Calculated properties

Q: What does HSE06 give for O-site F next to Hf-site Ti in HfZrO4 (HZO) in Pc (alloy with ordered site occupancies, energetically preferred defect structure taken separately for each charge) (remark: the supercell may bias an open shell's anisotropy; not checked against measurements)?
A: The lowest principal elastic dipole moment at charge -1 and E_F = E_v (positive sign: defect expands the lattice) is 0.0 eV, the intermediate principal component of the defect elastic dipole in charge state -1, Fermi energy at the valence-band maximum, positive for a defect that expands the host is 3.4 eV and the maximum eigenvalue of the elastic dipole tensor P_ij for q = -1 and E_F = E_VBM (positive = expansive) is 7.3 eV.

Q: What does B3LYP-D4/C-PCM give for the third intermediate in the aqueous cleavage of the Si-N bond of Si(NH2)3-NH2 (a cluster model of silicon nitride) by OH⁻ (6 further explicit waters, etchant at 1 mol/L, associative path; at this point: adduct)?
A: The Si–N_LG distance (LG: leaving group) is 2.161 Å, the Si–O distance to the incoming group is 1.715 Å and the new bond–leaving group bond angle is 179 degrees.

Q: What does LAK on r2SCAN geometries give for AlSb (F-43m) with Cd on 6.25% of the Al sites (1.1×10²¹ cm⁻³) (periodic array of neutral dopants, at the undoped r2SCAN+rVV10 lattice, no spin-orbit coupling) (remark: not checked against measurements)?
A: The undoped-host L-valley offset E_L − E_c is 0.216 eV, the shift of the L-point conduction band valley relative to E_C after doping is 0.024 eV, the Γ-valley offset from the conduction band edge in the undoped material is 0.706 eV and the doping-induced shift of the Γ valley relative to the conduction band edge is -0.005 eV.

Task: estimate the RPBE on r2SCAN geometries result for interstitial La in amorphous Ru72B28 (starting positions at the largest voids, after relaxation, mean over sites) (remark: the same calculation in r2SCAN missed its lab check; a learned potential made the glass; some hops end in hardly any well; other atoms move most in some hops; single hops understate the barrier to diffusion).
Answer: smallest single-jump activation barrier 2.59 eV

Task: estimate the PBEsol ΔSCF on r2SCAN geometries result for a Si-on-Hf antisite next to a Si-on-Hf antisite in hafnon (hafnium silicate) (charge 0, atom: O with 1 Si at 1.60 Å and 1 Hf at 2.10 Å, 2.7 Å from the defect) (remark: such values missed their lab check).
Answer: O 1s XPS chemical shift relative to the defect-free host -1.25 eV

Task: estimate the HSE06 result for an N-Ga2Al dangling bond near the polar Al0.25Ga0.75N/Si3N4 interfaces (0.8 Å into the Al0.25Ga0.75N from interface 2, the N face, (000-1), of Al0.25Ga0.75N against Si3N4, total charge 0, reaction: N-H + H′2 → N-H′ + HH′) (remark: one path at one site in one model; not checked against measurements).
Answer: ΔE = E_final − E_initial 0.00 eV

Q: What does PBEsol ΔSCF on r2SCAN+rVV10 geometries give for a C atom (bonded to 3 H and C) of intact adsorbed acetic acid on bare zinc-blende ZnS(110) (θ = 0.82 nm⁻²) (remark: its lab check passed, but had no case like this)?
A: The C 1s binding energy (referenced to the vacuum level of the adsorbate-free surface, calibrated to one measured line) is 291.06 eV.

Q: What does r2SCAN give for Ti-site Hf in rutile titanium dioxide in P42/mnm (remark: this charge state isn't settled)?
A: The nearest-neighbor Hf-O distance (charge state +2) is 1.97 Å and the hafnium displacement from the lattice site in the +2 charge state is 0.10 Å.

Q: What does HISS give for an O vacancy with added F near the interface of amorphous ZrO2 on amorphous Al2O3 (0.9 Å into the amorphous Al2O3 from interface 1) (remark: one site in one model; shallow levels aren't counted)?
A: The stable charge state at the a-ZrO2 VBM is 1 e and the q(E_F = E_CBM), a-ZrO2 is 0.00 e.

Q: What does r2SCAN+rVV10 give for a C atom (bonded to O and Mo, and to N of the surface; C-O 1.33 Å, C-Mo 2.22 Å, C-surface N 1.35 Å) of intact adsorbed Mo(CO)6 on bare AlN(10-10) (coverage 1.08 per nm²) (remark: a bond of the surface opens)?
A: The height above the topmost non-hydrogen atom of the adsorbate-free surface is 1.3 Å.

Q: What does DD-PBE0 on HSE06 geometries give for Y-site Hf next to Y-site Hf in cubic yttrium oxide in Ia-3 (charge -1, spin 1/2, on the Y site with 6 O at a mean 2.28 Å and the Y site with 6 O at a mean 2.28 Å, about C1 symmetry, nucleus: Hf with 6 O at 2.01 to 2.20 Å, part of the defect, 3.45 Å from the atom with the most spin)?
A: The Voronoi spin population of the atom is 0.001 electrons.

Task: estimate the LAK on r2SCAN geometries result for a Ga atom (bonded to 5 O; 3.67 Å from the defect) at an O vacancy (charge 0; the missing O was bonded to 2 In, 1 Ga and 1 Zn; nearest metals Zn at 1.5 Å, Ga at 1.7 Å, In at 2.2 Å, In at 2.7 Å and In at 3.2 Å) in amorphous In-Ga-Zn oxide (In:Ga:Zn = 3:2:1) (remark: such values missed their lab check; a learned potential made the glass).
Answer: ⁷¹Ga C_Q 24.9 MHz

Q: What does ωB97X-D3(BJ) give for the initial complex formed between RuF5 and SiF2 in the gas phase en route to the insertion product Ru(SiF3)F4 (quartet state)?
A: The r_Ru–F (bond cleaved in the reaction) is 2.24 Å, the Mayer bond order of the reaction's scissile Ru–F bond is 0.18, the Ru-Si internuclear distance for the bond formed in going from reactants to products is 3.48 Å, the Mayer bond order of the Ru–Si bond formed in the reaction is 0.02, the Si-F internuclear distance for the bond formed in going from reactants to products is 1.64 Å and the Mayer bond order of the Si–F bond formed in the reaction is 0.92.

Q: What does r2SCAN ΔSCF give for a metal with a share of the trapped electrons at an O vacancy (charge 0) in amorphous In-Ga-Zn oxide (In:Ga:Zn = 1:3:2) (remark: not checked against measurements; a learned potential made the glass; some sites include a lasting rearrangement of the glass)?
A: The mean Ga 2p core-level binding-energy shift over 35 Ga sites (relative to the Ga mean in the defect-free film) is -0.32 eV, the Ga 2p BE shift vs. the defect-free film's Ga mean (lowest of 35 Ga sites) is -0.77 eV, the Ga 2p core-level binding energy shift relative to the Ga average in the defect-free film (maximum over 35 sites where the atom is Ga) is 0.25 eV, the 1σ scatter in ΔE_B(Ga 2p) over 35 sites where the atom is Ga is 0.25 eV, the Ga 2p ⟨ΔE_b⟩ over the 32 sites with bonds to 3 O (zero at the mean Ga binding energy of the film without defects) is -0.33 eV and the Ga 2p ⟨ΔE_b⟩ over the 3 sites with bonds to 4 O (zero at the mean Ga binding energy of the film without defects) is -0.22 eV.

Q: What does HSE06 give for an O atom (bonded to 1 H at 0.97 Å and 1 Ga at 1.88 Å with an angle of 107°; bonded to the added H; 6.2 Å into the amorphous InGa3Zn2O8 from the interface) at an O vacancy with added 2 H (charge +4; 6.2 Å into the amorphous InGa3Zn2O8 from the interface) in a stack of amorphous HfO2 on an amorphous InGa3Zn2O8 substrate (remark: one small model of the interface; includes a wider rearrangement of the stack; atoms move off their sites; the passivant doesn't stay bonded at the defect)?
A: The q_IAO(O) in the ground state is -0.85 e.

Task: estimate the PBE0-D3(BJ)/SMD//B3LYP-D4 result for OH⁻-induced splitting of ScF2(H2O)-NHSc(OH)2(H2O) (ScN model cluster) at its Sc–N bond under aqueous conditions (hydrolysis in 1 M etchant with 3 extra explicit solvent waters) (remark: this method missed its lab check; the metal has fewer neighbors than in many solids, so may react far more easily than its film; the metal may hold too few waters; ωB97M-V's barriers on metals are below measured ones; forms with a further bridge, which can be much lower, were left out).
Answer: Gibbs free energy of activation ΔG‡ at 25 °C for the greatest climb from the reactants or any previously reached minimum 49.4 kJ/mol and log10 of the reaction rate per bond in 1/s from the Eyring equation at 25 °C with 1 M etchant 4.1